DFT results

compound; functional; remark; migration barrier of the Ni interstitial or interstitialcy (along [1-30]) [eV]
nickel diffusion along the Σ5 (310)[001] symmetric tilt grain boundary in fcc rhodium; DFT (PBEsol); "the same calculation in r2SCAN missed its lab check; may depend on the cell's width"; 1.19